First-principles data

Compound & Space group & Case & experiment & Theory & Remark & Result \\
\hline
Al₅LiSb₄Te₂ & C2, monoclinic & (310) face & - & r2SCAN meta-GGA & may be polar & surface energy 0.56 J/m2 \\
W7Mo4Tc2Pb & P4/nmm & - & - & r²SCAN+rVV10 & - & formation energy 0.03 eV/atom \\
Al₈Cu₁₆In₈PdS₃₁ & P1, triclinic & - & - & r²SCANh & - & volume 19.7 Å³/atom \\
GeNi₈Si₇ & P1̄, triclinic & (201̄) face, spin polarization neglected & - & r2SCAN meta-GGA & - & work function 5.00 eV \\
CoFe₂P₃Re₂W & Pnma, orthorhombic & (100) face & - & r2SCAN meta-GGA & - & work function 4.56 eV \\
6H-GaAs & P63mc & (10-10) surface & GaAs (F-43m): surface energy = 0.76 J/m² ((110) face, fracture surface energy) & r2SCAN meta-GGA & - & surface energy 0.79 J/m2 \\
delafossite CuGaO₂ & R3̄m, rhombohedral & - & - & HSE06 hybrid DFT & - & formation energy -1.43 eV/atom \\
Mo₂NbO₃ & P4/mmm, tetragonal & - & - & DFT (PBEsol) & - & shear modulus 119 GPa; Young's modulus 314 GPa \\